DFT results

transition-state theory on rev-vdW-DF2//r2SCAN+rVV10 run on α-cristobalite SiO2(101) with a surface Si-H density of 4.9 nm⁻², reaction Si-H* + Hf(NEtMe)4 → Si-NEtMe* + HfH(NEtMe)3 (Hf(NEtMe)4 = tetrakis(ethylmethylamido)hafnium), lateral cell area 1.63 nm², under 10 Pa of gas (remark: this method missed its lab check on sticking probabilities; an unconfirmed saddle; with estimated vibrations) finished: Arrhenius activation energy of the reaction from the adsorbed state (250 °C) = 0.65 eV, log10 of the rate constant of the reaction from the adsorbed state in s⁻¹ (250 °C) = 2.4, log10 of the reverse rate constant in s⁻¹ (250 °C) = 11.2, log10 of the reaction probability per collision (250 °C) = -11.5
transition-state theory on optB88-vdW//r2SCAN+rVV10 run on TiN(111), with a full layer of O in the places of the next N, and H on one O in three, reaction O-H* + Hf(NMe2)4 → O-Hf(NMe2)3* + HNMe2 (Hf(NMe2)4 = tetrakis(dimethylamido)hafnium) at a full inhibitor layer of 3-hexyne (bound by hexyne + H* → C6H11*; 3.1 per nm²), less one molecule per cell,, 1.62 nm² cell, gas at 10 Pa (remark: not checked against measurements; from a constrained structure, not a true saddle; with estimated vibrations) finished: Arrhenius activation energy of the reaction from the adsorbed state (250 °C) = 1.55 eV, log10 of the rate constant of the reaction from the adsorbed state in s⁻¹ (250 °C) = -5.0, log10 of the reaction probability per collision (250 °C) = -17.2
transition-state theory on rev-vdW-DF2//r2SCAN+rVV10 run on amorphous WO3 with 4.1 OH per nm² (a model of tungsten's native oxide), reaction C2H5O* + H2 → EtOH + H* at a full inhibitor layer of ethanol (bound by EtOH + OH* → C2H5O* + H2O; 3.4 per nm²), 1.46 nm² cell, gas at 10 Pa (remark: r2SCAN+rVV10 missed its lab check on layers' densities and losses; one patch of a glass that a learned potential made) finished: Arrhenius activation energy of the reaction from the adsorbed state (250 °C) = 1.95 eV, log10 of the rate constant of the reaction from the adsorbed state in s⁻¹ (250 °C) = -8.6, log10 of the reverse rate constant in s⁻¹ (250 °C) = 6.4, log10 of the reaction probability per collision (250 °C) = -21.2
transition-state theory on ωB97M-V//r2SCAN+rVV10 run on amorphous HfO2 surface with 6.7 F atoms per nm², reaction Mo(CO)6 → Mo(CO)5* + CO, lateral cell area 1.19 nm², under 10 Pa of gas (remark: r2SCAN+rVV10 missed its lab check on sticking probabilities; includes a rearrangement of the surface; one patch of a glass that a learned potential made; the slab has a lower form) finished: Arrhenius activation energy of the reaction from the adsorbed state (250 °C) = 1.47 eV, log10 of the rate constant of the reaction from the adsorbed state in s⁻¹ (250 °C) = -1.2
transition-state theory on optB88-vdW//r2SCAN+rVV10 run on clean W(110) surface, reaction C4H4N* + H2 → pyrrole + H* at a full inhibitor layer of pyrrole (bound by pyrrole → C4H4N* + ½ H2; 4.7 per nm²), lateral cell area 1.48 nm², under 10 Pa of gas (remark: r2SCAN+rVV10 missed its lab check on layers' densities and losses; a barrierless path may exist; a lower path may exist; the saddle may be that of another motion) finished: Arrhenius activation energy of the reaction from the adsorbed state (250 °C) = 1.08 eV, log10 of the rate constant of the reaction from the adsorbed state in s⁻¹ (250 °C) = 3.4, log10 of the reverse rate constant in s⁻¹ (250 °C) = -4.0, log10 of the reaction probability per collision (250 °C) = -12.2
transition-state theory on r2SCAN+rVV10 run on hydrogen-passivated Si0.5Ge0.5(100)-(2×1) surface with a single H on every dimer atom, reaction Si-H* + MoO2Cl2 → Si-(MoO2Cl2·H)*, lateral cell area 1.22 nm², under 10 Pa of gas (remark: this method missed its lab check on sticking probabilities; one random arrangement of the alloy; with estimated vibrations) finished: Arrhenius activation energy of the reaction from the adsorbed state (250 °C) = 0.64 eV, log10 of the prefactor of the reaction from the adsorbed state in s⁻¹ (250 °C) = 12.2, log10 of the rate constant of the reaction from the adsorbed state in s⁻¹ (250 °C) = 6.0, log10 of the reverse rate constant in s⁻¹ (250 °C) = 4.7, log10 of the forward rate per site in s⁻¹, ignoring the reverse reaction (250 °C) = -2.9
transition-state theory on ωB97M-V//r2SCAN+rVV10 run on 4H-SiC(0001), with one OH on each top Si atom, reaction Ru(dmbd)(CO)3 → Ru(dmbd)(CO)2* + CO (Ru(dmbd)(CO)3 = tricarbonyl(2,3-dimethylbutadiene)ruthenium), 0.98 nm² cell, gas at 10 Pa (remark: r2SCAN+rVV10 missed its lab check on sticking probabilities; from a constrained structure, not a true saddle; on the hexagonally stacked one of this polytype's two terraces; with estimated vibrations) finished: Arrhenius activation energy of the reaction from the adsorbed state (250 °C) = 1.98 eV, log10 of the rate constant of the reaction from the adsorbed state in s⁻¹ (250 °C) = -8.0, log10 of the reaction probability per collision (250 °C) = -20.8
transition-state theory on optB88-vdW//r2SCAN+rVV10 run on clean Co(0001) surface, reaction MoCl5 → MoCl4* + Cl* at a full inhibitor layer of butylphosphonic acid (bound by BuPO3H2 → PC4H10O3* + ½ H2; 5.4 per nm²), lateral cell area 1.47 nm², under 10 Pa of gas (remark: not checked against measurements; a surface atom is drawn up, over an unknown barrier; an upper limit; from a constrained structure, not a true saddle; the adsorbed precursor is ionized, so this holds only at about one per cell; the true top may be higher; with estimated vibrations) finished: Arrhenius activation energy of the reaction from the adsorbed state (400 °C) = 4.39 eV, log10 of the rate constant of the reaction from the adsorbed state in s⁻¹ (400 °C) = -20.7
transition-state theory on r2SCAN+rVV10 run on clean Cu(111) surface, reaction Al(iBu)3 → C12H26Al* + H* (by C-H scission; Al(iBu)3 = triisobutylaluminium) at a full inhibitor layer of aniline (bound by aniline → C6H6N* + ½ H2; 5.4 per nm²), less one molecule per cell,, lateral cell area 1.48 nm², under 10 Pa of gas (remark: not checked against measurements; with estimated vibrations) finished: Arrhenius activation energy of the reaction from the adsorbed state (250 °C) = 1.34 eV, log10 of the prefactor of the reaction from the adsorbed state in s⁻¹ (250 °C) = 13.3, log10 of the rate constant of the reaction from the adsorbed state in s⁻¹ (250 °C) = 0.3, log10 of the reverse rate constant in s⁻¹ (250 °C) = 6.3, log10 of the reaction probability per collision (250 °C) = -13.8
transition-state theory on r2SCAN+rVV10 run on hydroxylated hexagonal La2O3(0001) (10.0 OH/nm²), reaction [C4H9S]* + Hf(NMe2)4 → NMe2* + [C4H9S]Hf(NMe2)3 (Hf(NMe2)4 = tetrakis(dimethylamido)hafnium) at a full inhibitor layer of butanethiol (bound by BuSH + OH* → C4H9S* + H2O; 5.8 per nm²), less one molecule per cell,, lateral cell area 1.20 nm², under 10 Pa of gas (remark: not checked against measurements; from a constrained structure, not a true saddle; other bonds change too; the slab has a lower form; the surface has many forms, and lower ones may exist; with estimated vibrations) finished: Arrhenius activation energy of the reaction from the adsorbed state (250 °C) = 4.06 eV, log10 of the prefactor of the reaction from the adsorbed state in s⁻¹ (250 °C) = 7.2, log10 of the rate constant of the reaction from the adsorbed state in s⁻¹ (250 °C) = -31.9, log10 of the reaction probability per collision (250 °C) = -44.9
transition-state theory on optB88-vdW//r2SCAN+rVV10 run on bare C54-TiSi2(001), reaction C5H13O2Si* + H2O → C5H14O2Si + OH* at a full inhibitor layer of trimethoxy(propyl)silane (bound by Si(nPr)(OMe)3 → SiC5H13O2* + CH3O*; 1.3 per nm²), 1.57 nm² cell, gas at 10 Pa (remark: r2SCAN+rVV10 missed its lab check on layers' densities and losses; the slab has a lower form) finished: Arrhenius activation energy of the reaction from the adsorbed state (250 °C) = 0.50 eV, log10 of the rate constant of the reaction from the adsorbed state in s⁻¹ (250 °C) = 7.5, log10 of the reverse rate constant in s⁻¹ (250 °C) = 5.4, Arrhenius activation energy of desorption of the gaseous product (250 °C) = 1.53 eV, log10 of the rate constant of desorption of the gaseous product in s⁻¹ (250 °C) = 5.9, log10 of the reaction probability per collision (250 °C) = -1.1
transition-state theory on rev-vdW-DF2//r2SCAN+rVV10 run on (OH + H)/Si(100)-(2×1) (1 OH and 1 H per dimer, all OH on the same side of the row), reaction O-H* + Ru(dmbd)(CO)3 → O-Ru(CO)3(dmbd·H)* (Ru(dmbd)(CO)3 = tricarbonyl(2,3-dimethylbutadiene)ruthenium), lateral cell area 1.18 nm², under 10 Pa of gas (remark: this method missed its lab check on sticking probabilities; the saddle may be that of another motion) finished: Arrhenius activation energy of the reaction from the adsorbed state (250 °C) = 1.32 eV, log10 of the rate constant of the reaction from the adsorbed state in s⁻¹ (250 °C) = -0.2, log10 of the reverse rate constant in s⁻¹ (250 °C) = 4.2, log10 of the forward rate per site in s⁻¹, ignoring the reverse reaction (250 °C) = -9.2
transition-state theory on r2SCAN+rVV10 run on molybdenum (110) surface with an ordered (2×1) oxygen adlayer in three-fold hollows at half-monolayer coverage, reaction RuCp2 → C10H9Ru* + H* (by C-H scission, on the surface's metal atoms; RuCp2 = bis(cyclopentadienyl)ruthenium), lateral cell area 1.12 nm², under 10 Pa of gas (remark: this method missed its lab check on sticking probabilities) finished: Arrhenius activation energy of the reaction from the adsorbed state (250 °C) = 0.64 eV, log10 of the prefactor of the reaction from the adsorbed state in s⁻¹ (250 °C) = 12.4, log10 of the rate constant of the reaction from the adsorbed state in s⁻¹ (250 °C) = 6.2, log10 of the reverse rate constant in s⁻¹ (250 °C) = 4.6, log10 of the reaction probability per collision (250 °C) = -2.9
transition-state theory on r2SCAN+rVV10 run on clean Pt(111) surface, reaction Ru(chd)(CO)3 → Ru(chd)(CO)2* + CO* (Ru(chd)(CO)3 = tricarbonyl(1,3-cyclohexadiene)ruthenium), lateral cell area 1.07 nm², under 10 Pa of gas (remark: this method missed its lab check on sticking probabilities; a higher saddle may lie on the way; an unconfirmed saddle; from a constrained structure, not a true saddle; its electronic state is in doubt; the adsorbed molecule has a nearly broken bond) finished: Arrhenius activation energy of the reaction from the adsorbed state (250 °C) = 0.07 eV, log10 of the prefactor of the reaction from the adsorbed state in s⁻¹ (250 °C) = 12.9, log10 of the rate constant of the reaction from the adsorbed state in s⁻¹ (250 °C) = 12.2
transition-state theory on optB88-vdW//r2SCAN+rVV10 run on bare Ru(0001), reaction C2H5S* + H2 → C2H6S + H* at a full inhibitor layer of diethyl sulfide (bound by Et2S → C2H5S* + C2H5*; 2.5 per nm²), 1.57 nm² cell, gas at 10 Pa (remark: r2SCAN+rVV10 missed its lab check on layers' densities and losses; a bond of the adsorbed molecule is much longer than in the gas; the reference surface relaxed to a lower form) finished: Arrhenius activation energy of the reaction from the adsorbed state (250 °C) = 1.15 eV, log10 of the rate constant of the reaction from the adsorbed state in s⁻¹ (250 °C) = 1.3
transition-state theory on ωB97M-V//r2SCAN+rVV10 run on β-Si3N4(0001) with 6.0 Cl and 6.0 NH per nm², reaction Ru(dmbd)(CO)3 → Ru(dmbd)(CO)2* + CO (Ru(dmbd)(CO)3 = tricarbonyl(2,3-dimethylbutadiene)ruthenium), 1.50 nm² cell, gas at 10 Pa (remark: r2SCAN+rVV10 missed its lab check on sticking probabilities) finished: Arrhenius activation energy of the reaction from the adsorbed state (250 °C) = 1.52 eV, log10 of the rate constant of the reaction from the adsorbed state in s⁻¹ (250 °C) = -1.0, log10 of the reverse rate constant in s⁻¹ (250 °C) = 9.5, log10 of the reaction probability per collision (250 °C) = -14.7
transition-state theory on r2SCAN+rVV10 run on distorted cubic TaN(100), bare, reaction Mo(cht)(CO)3 → C10H7MoO3* + H* (by C-H scission, on the surface's metal atoms; Mo(cht)(CO)3 = tricarbonyl(cycloheptatriene)molybdenum), lateral cell area 1.54 nm², under 10 Pa of gas (remark: this method missed its lab check on sticking probabilities; a structure isn't fully relaxed; its electronic state is in doubt; the adsorbed molecule has a nearly broken bond; the ideal slab's distortion is peculiar to this cell) finished: Arrhenius activation energy of the reaction from the adsorbed state (250 °C) = 0.83 eV, log10 of the prefactor of the reaction from the adsorbed state in s⁻¹ (250 °C) = 13.4, log10 of the rate constant of the reaction from the adsorbed state in s⁻¹ (250 °C) = 5.4
transition-state theory on ωB97M-V//r2SCAN+rVV10 run on OH-terminated amorphous Al2O3 (7.2 OH nm⁻²), reaction O-H* + AsH3 → O-AsH2* + H2 (with that O pulled off the surface in the product's settled form, so that the unit has no bond to the surface), lateral cell area 1.11 nm², under 10 Pa of gas (remark: r2SCAN+rVV10 missed its lab check on sticking probabilities; a lower path may exist; one patch of a glass that a learned potential made; the slab has a lower form) finished: Arrhenius activation energy of the reaction from the adsorbed state (250 °C) = 2.07 eV, log10 of the rate constant of the reaction from the adsorbed state in s⁻¹ (250 °C) = -8.8, log10 of the reaction probability per collision (250 °C) = -21.0
transition-state theory on r2SCAN+rVV10 run on clean (010) surface of orthorhombic NiSi (Pnma, b < a and b < c), reaction [C6H5N]H* + Hf(NMe2)4 → [C6H5N]Hf(NMe2)3* + HNMe2 (Hf(NMe2)4 = tetrakis(dimethylamido)hafnium) at a full inhibitor layer of aniline (bound by aniline → C6H6N* + H*; 2.7 per nm²), lateral cell area 1.13 nm², under 10 Pa of gas (remark: not checked against measurements; an unconfirmed saddle; other bonds change too; the slab has a lower form; with estimated vibrations) finished: Arrhenius activation energy of the reaction from the adsorbed state (250 °C) = 1.31 eV, log10 of the prefactor of the reaction from the adsorbed state in s⁻¹ (250 °C) = 8.2, log10 of the rate constant of the reaction from the adsorbed state in s⁻¹ (250 °C) = -4.4, log10 of the reverse rate constant in s⁻¹ (250 °C) = 3.9, log10 of the reaction probability per collision (250 °C) = -14.4